Computed values

## silanol-terminated SiO<sub>2</sub> (α-cristobalite, (101) face) with 4.9 single ≡Si–OH sites per nm², Si atom (in C8H24GeO2SbSi2; bonded to 3 C and Sb; one of 2 alike) of the adsorbed product of the step O-Ge(OMe)3* + Sb(SiMe3)3 → O-Ge(OMe)2(Sb(SiMe3)2)* + SiMe3(OMe) (earlier: Ge(OMe)4 binds at O-H and loses OMe as MeOH), at a coverage of 0.61/nm²
r2SCAN ΔSCF on r2SCAN+rVV10 geometries results
remark: its lab check passed, but had no case like this; the product may have lower forms
Si 2p3/2 core-level shift excluding final-state screening, relative to the same line of the substrate: -1.66 eV

## reaction Al(C<sub>2</sub>H<sub>5</sub>)<sub>3</sub>* → Al(C<sub>2</sub>H<sub>5</sub>)<sub>2</sub>* + C<sub>2</sub>H<sub>5</sub>* on Al-terminated Al<sub>3</sub>Ti(110) precovered with 5.0 C<sub>2</sub>H<sub>5</sub> per nm², supercell area of 1.4 nm²
harmonic transition-state theory on RPBE//rev-vdW-DF2 results
remark: it may split as it lands; the layer rearranges into a higher form than its reference, and a lower one may exist; may be too fast, as any rise to the separated fragments isn't counted; further bonds break past the saddle; the reactant is unbound in this method, so this means little
log10 k<sub>f</sub>(200 °C) in s⁻¹: -27.8
log10 k<sub>f</sub>(300 °C) in s⁻¹: -21.5
log10 k<sub>f</sub>(400 °C) in s⁻¹: -17.0

## ZrB<sub>2</sub> (zirconium diboride) (No. 191), Sb atom occupying a Zr lattice site
RPBE on r2SCAN geometries results
remark: not checked against measurements; may not be converged with the cell's size
solution energy of Sb relative to bulk Sb and bulk Zr: 7.25 eV

## 4H-SiC(11-20) with H on all other sites, reaction H(g) + F* → HF(g) (abstraction by a radical) at a surface Si atom, H adsorbed on a neighbouring C atom, 1.07 nm² slab cell
transition-state theory on ωB97M-V//r2SCAN+rVV10 results
remark: r2SCAN+rVV10 missed its lab check on barriers; a barrierless path may exist; a lower path may exist
log₁₀ of the rate of crossing the barrier from the gas, per free site, in s⁻¹, at p = 1 Torr and T = 1100 °C: -0.7
log₁₀ of the rate of crossing the barrier from the gas, per free site, in s⁻¹, at p = 1 Torr and T = 1350 °C: 0.3
log₁₀ of the rate of crossing the barrier from the gas, per free site, in s⁻¹, at p = 1 Torr and T = 1600 °C: 1.1

## non-crystalline Ga-Zn oxide of metal composition Ga:Zn = 1:2, O atom (bonded to 2 Ga and 1 Zn; 2.46 Å from the defect) at an O vacancy with one H 3.9 Å away (charge -1; as H on metal; the missing O was bonded to 1 Ga and 3 Zn; the metals nearest to the vacant site are Zn at 1.5 Å, Zn at 1.6 Å, Zn at 1.8 Å, Zn at 2.0 Å and Zn at 3.3 Å)
HSE06 on r2SCAN geometries results
remark: such values missed their lab check; a learned potential made the glass; metals trap two of the electrons, and in HSE06 such forms are almost never as stable as charge +1
¹⁷O NMR quadrupolar coupling parameter C_Q: -4.74 MHz

## SiI<sub>3</sub>CH<sub>3</sub> on Si/Ti-terminated Ti<sub>5</sub>Si<sub>3</sub>(0001)
rev-vdW-DF2 results
remark: the program warned about an electronic state; some starts fell apart, so it may be short-lived
change in zero-point vibrational energy (ZPVE) upon adsorption: 0 eV
net atoms-in-molecules (AIM) charge of the adsorbate: -0.20 e
ΔΦ (after minus before adsorption) at one adsorbate per 1.44 nm²: -0.93 eV
highest-frequency harmonic mode of the adsorbate: 3036 1/cm

## rupture of the Si-O bond between SiF<sub>3</sub> and OAl(OH)<sub>3</sub> in the monoanionic Al silicate cluster by the HF<sub>2</sub>⁻ anion in water, 1 M etchant, 3 more waters treated explicitly, associative channel
ωB97M-V/C-PCM//B3LYP-D4 results
remark: this method missed its lab check; the change with temperature is unreliable; continuum solvation is poor at so high a charge; another path, with a much lower barrier, may be taken instead; the metal has fewer neighbors than in many solids, so may react far more easily than its film; the metal may hold too few waters; forms with a further bridge, which can be much lower, were left out
log₁₀(k<sub>TST</sub>/s⁻¹) per bond (80 °C, [etchant] = 1 M): 5.6

## monoclinic zirconia (No. 14), Mg–Ta defect pair (Mg<sub>Zr</sub>–Ta<sub>Zr</sub>), charge 0, spin 1/2, about C1 symmetry, nucleus: Zr with 7 O at 2.03 to 2.27 Å, 2.2 Å from the atom with the most spin
hybrid DFT (HSE06) results
remark: this charge is never the stable one; the isotropic part lacks core polarization
⁹¹Zr anisotropic hyperfine coupling constant b (A∥ = a + 2b): 0.65 MHz

## Ge at the Cu(111)/β-Si<sub>3</sub>N<sub>4</sub>(0001) coincidence interface, interfacial solute density of one atom per 0.50 nm², 9:1 surface cells in coincidence at 0°, Si<sub>3</sub>N<sub>4</sub> side strained by -0.3% and -0.3%
RPBE results
remark: the same calculation in r2SCAN missed its lab check; an idealized interface, with no sites tried inside the Si3N4; the fracture surfaces are metastable; the conductor would break within itself first; holds only for this coverage, as the guest rebuilds the face; includes a transfer of charge that parted faces wouldn't have
Rice-Wang change in work of separation per solute atom, solute on the Si<sub>3</sub>N<sub>4</sub> fracture surface (negative if embrittling): 0.03 eV

## gas-phase reaction of Rh(hfac)(CO)<sub>2</sub> with CH<sub>3</sub>OH giving Rh(CH<sub>3</sub>O)(CO)<sub>2</sub> and hexafluoroacetylacetone (enol form), Hhfac: hexafluoroacetylacetone (enol), hfac: hexafluoroacetylacetonate
r2SCAN-D4//ωB97X-D3(BJ) results
remark: the same calculation in ωB97M-V missed its lab check on transition metals' reaction enthalpies
reaction enthalpy ΔH<sub>r</sub> (298 K): 150.8 kJ mol⁻¹

## non-crystalline In-Ga oxide of metal composition In:Ga = 2:1, Ga atom (bonded to 5 O; 3.87 Å from the defect) at two interstitial H from a split H2 (charge 0; as one H on metal and a hydroxyl; the metals nearest to either H are In at 1.7 Å, Ga at 2.5 Å, In at 2.7 Å, In at 2.8 Å and In at 3.0 Å)
HSE06 on r2SCAN geometries results
remark: such values missed their lab check; a learned potential made the glass
⁷¹Ga quadrupolar coupling constant C_Q: 8.0 MHz

## O-substituted ZrN(100) (2.4 N per nm² replaced, starting from the bare surface), reaction N(surface) + 1/2 O2(g) → O(surface) + 1/2 N2(g), 0.84 nm² supercell
r2SCAN+rVV10 results
remark: not checked against measurements
average reaction energy from zero to this coverage: -1.82 eV

## wurtzite CdS (P63mc) with In on 1.39% of the Cd sites (2.8×10²⁰ cm⁻³), periodic array of neutral dopants, at the undoped r2SCAN+rVV10 lattice, no spin-orbit coupling
DFT (r2SCAN) results
remark: not checked against measurements
number of free electrons per dopant atom: 1

## aqueous Si-N scission of Si(OH)F<sub>2</sub>-NHSiH<sub>3</sub> (SiN cluster model) by 2 HF, explicit solvation by 3 extra waters, 1 molar etchant in preassociated form, associative channel
LC-ωPBE-D3(BJ)/SMD//B3LYP-D4 results
remark: this method missed its lab check; no saddle was found, so a constrained structure stands in for it
G(TS3, Si-N breaking) − ΣG(isolated reactants) at 25 °C: 5.0 kJ mol⁻¹

## acetylacetone (enol) adsorbed on GaAs(110), with one OH on each top Ga and one H on each top As, molecular adsorbate, areal density 0.74 nm⁻²
r2SCAN+rVV10 results
remark: the surface is metastable, as it has a lower form
E<sub>def</sub>(surface): 0.10 eV
deformation energy of the adsorbate: 0.02 eV
interaction energy of adsorbate and substrate frozen in their adsorbed geometries: -0.94 eV
E<sub>c</sub>^nl contribution to E<sub>ads</sub>: -0.30 eV

## gaseous SbH(tBu)2⁻, doublet, anion of: bis(tert-butyl)hydridoantimony
ωB97X-D3(BJ) results
remark: the ion is at best metastable
Hirshfeld charge on Sb: -0.06 e
charge from Hirshfeld population analysis on the lone H bound to the central Sb: -0.10 e
Hirshfeld charge on each tert-butyl ligand: -0.42 e
Hirshfeld spin on Sb: 0.48
Hirshfeld spin population on the terminal H atom bonded to the central Sb: 0.02
Hirshfeld spin population on each tert-butyl ligand: 0.25

## bare Pt(111), C atom (in C9H15Pt; bonded to H, 2 C and Pt, and to Pt of the surface; one of 2 alike) of the adsorbed product of the step Pt(MeCp)Me3 → C9H15Pt* + H* (Pt(MeCp)Me3 dissociates at a C-H bond of the ring's methyl), coverage 0.94 per nm²
r2SCAN+rVV10 results
remark: the program warned about the relaxation's electronic state; the product may have lower forms
length of the C–H bond: 1.09 Å
C-C bond distance: 1.46 Å
length of the C–Pt bond: 2.49 Å
adsorbate–surface C–Pt bond length: 2.30 Å
height above the topmost non-hydrogen atom of the adsorbate-free surface: 2.3 Å

## Al<sub>3</sub>Sc (scandium trialuminide) (No. 221), bromine trapped by the scandium vacancy
r2SCAN+rVV10 on rescaled r2SCAN geometries results
remark: not checked against measurements
log10 of the vacancy-to-host-atom ratio at which half of the bromine is trapped at 100 °C: -33.1
log10 of the vacancy-to-host-atom ratio at which half of the bromine is trapped at 400 °C: -18.2
log10 of the vacancy-to-host-atom ratio at which half of the bromine is trapped at 800 °C: -11.3

## Zn_Hf near the a-HfO<sub>2</sub>/a-InGaZn<sub>4</sub>O<sub>7</sub> interface, a-HfO<sub>2</sub> side, 1.9 Å from interface 2, site with 8 O nearest neighbors
HISS results
remark: one site in one model; a metastable level in HSE06; includes a wider rearrangement of the stack; a charge may be bound only by the small cell; the same calculation in HSE06 missed its lab check
thermodynamic charge-state transition energy (-1/-2) measured from the valence band top of amorphous InGaZn<sub>4</sub>O<sub>7</sub>: 1.51 eV

## diamond (carbon), substitutional Ga, net charge +1, S = 1 spin state, roughly trigonal (C_3v)
DD-PBE0 on HSE06 geometries results
remark: probably depends on the cell's size
spin population summed over all C atoms: 1.87 electrons
spin population summed over all Ga atoms: 0.13 electrons

## gaseous TaCl2, name: tantalum dichloride
binary-encounter-Bethe (BEB) theory on G0W0 levels//ωB97X-D3(BJ) results
remark: not checked against measurements; a ground state's spin is unsure
maximum total electron-impact ionization cross section: 12.5 Å²
E(σ<sub>max</sub>) for electron-impact ionization: 64 eV

## otherwise clean InN(11-20), reaction Cl* + H* → HCl(g) (recombinative desorption) at two bonded surface atoms (In-Cl and N-H), 1.40 nm² cell
r2SCAN+rVV10 results
remark: not checked against measurements
energy change of reaction, final state = separated products: 2.70 eV

## bixbyite indium oxide (No. 206), B atom occupying an In lattice site, host In site symmetry: C2, defect charge: +2, relaxed B position: off-site
DFT (PBEsol) results
smallest eigenvalue of the on-site force-constant matrix of B: 18.3 eV/Å²
on-site IFC of B (intermediate axis): 26.7 eV/Å²
on-site IFC of B (stiffest axis): 30.0 eV/Å²

## Al-doped 180° (010) domain wall (Al on the Hf site) in the polar orthorhombic Pca2_1 phase of HfO<sub>2</sub>, tetragonal pattern maintained, polar layers aligned, -1% biaxial strain orthogonal to the polar axis, defect charge q = -1, located at (0, 0, 0) of the non-polar parent cell, one defect per 53 Å² of wall, oxygen staying within its cation tetrahedron as the wall moves
r2SCAN on r2SCAN+rVV10 geometries results
remark: not checked against measurements; the wall slides freely from some places; uncorrected for its images' field, which can attract the wall
overall DW propagation barrier across the defect site (easier direction): 0.472 eV
overall activation energy for the domain wall to cross the defect, harder direction: 0.472 eV

## ScAl (No. 221), freestanding NW (wire axis ∥ [111], D = 1 nm), 24 atoms per unit cell, composition Al<sub>12</sub>Sc<sub>12</sub>
RPBE on rescaled r2SCAN geometries results
remark: not checked against measurements; partly reconstructed from the ideal cut
E − E<sub>bulk</sub> per atom at 0 K: 0.613 eV per atom
(E − E<sub>bulk</sub>)/A at 0 K (A the nominal surface area): 1.25 J/m2

## pristine (0001) face of beta-Si<sub>3</sub>N<sub>4</sub>, band of the rock of CH3 bonded to C (mixed with the rock of CH3 bonded to N; rock of CH2 bonded to C and N; the highest in wavenumber of 3 such; 2 modes per cell) at the reacting site after the step Hf(NEtMe)4 → Hf(NEtMe)3* + NEtMe*, 1.5 nm² surface cell
rev-vdW-DF2 results
remark: not checked against measurements; the product may have lower forms
I<sub>IR</sub> per cell (E ⊥ surface): 5.5 km/mol

## wurtzite aluminum nitride, Hf–Zr defect pair (Hf<sub>Al</sub>–Zr<sub>Al</sub>), charge +1, spin 1/2, about C1 symmetry, nucleus: Zr with 4 N at 2.04 to 2.10 Å, part of the defect and with the most spin
PBEsol on HSE06 geometries results
∫(ρ↑ − ρ↓) dV over the atom's Voronoi cell: 0.297 electrons

## clean α-Al<sub>2</sub>O<sub>3</sub>(0001), surface Al atom (bonded to 3 O, and to F of the adsorbate; 0.2 Å above the adsorbate-free surface's top heavy atom) beside intact adsorbed CH3F, at a coverage of 0.73/nm²
PBEsol ΔSCF on r2SCAN+rVV10 geometries results
remark: its lab check passed, but had no case like this
ΔE<sub>B</sub>(Al 2p3/2) relative to the substrate line: 0.33 eV

## the reaction Ir(hfac)(CO)2* + H* → Ir(CO)2* + Hhfac* on Ir(211) precovered with 5.5 H per nm², 1.82 nm² cell, Hhfac: hexafluoroacetylacetone (enol), hfac: hexafluoroacetylacetonate
harmonic transition-state theory on r2SCAN+rVV10//rev-vdW-DF2 results
remark: the same calculation in rev-vdW-DF2 missed its lab check on clean surfaces' barriers; may be too fast, as any rise to the separated fragments isn't counted
200 °C forward rate constant per site at unit coverages, log10(k/s⁻¹): 3.8
300 °C forward rate constant per site at unit coverages, log10(k/s⁻¹): 5.5
400 °C forward rate constant per site at unit coverages, log10(k/s⁻¹): 6.6

## ZrSi<sub>2</sub> (zirconium disilicide) (No. 63), interstitial Au (Au<sub>i</sub>) diffusion, cell edges c, a, b in order of increasing length
optB86b-vdW on r2SCAN geometries results
remark: not checked against measurements
activation energy for migration in the [100] direction: 1.54 eV
barrier to migration parallel to the (010) plane: 1.73 eV
upper limit on the migration energy for diffusion in all three dimensions: 3.79 eV
dissolution energy of Au at the rate-limiting saddle point (reference: bulk gold): 3.58 eV

## Si-site Cu at the commensurate WSi<sub>2</sub>(110)/TaN(0001) heterointerface, with tetragonal WSi<sub>2</sub> and Ta-terminated TaN of WC type, interfacial solute density of one atom per 0.71 nm², 4:9 surface cells in coincidence at 0.2°, TaN side strained by 3.1% and 2.3%
DFT (r2SCAN) results
remark: not checked against measurements; an idealized interface, with no sites tried inside the TaN; the host has moments that may be an artifact; the conductor would break within itself first
ΔE<sub>FS</sub> of a substitutional solute, bulk WSi<sub>2</sub> site to WSi<sub>2</sub> fracture surface (negative if bound): -0.44 eV

## protolytic elimination of HBr from BH<sub>2</sub>Br + H<sub>2</sub> to form BH<sub>3</sub> in the gas phase
ωB97X-D3(BJ) results
reacting B-Br bond length in reactant 1: 1.89 Å
Mayer bond order of the first reactant's reacting boron–bromine bond: 1.34
Hirshfeld stockholder charge of the first reactant's boron atom: 0.15 e
second-reactant H-H bond length for the bond that reacts: 0.76 Å
second-reactant H–H Mayer bond order for the bond that reacts: 1.00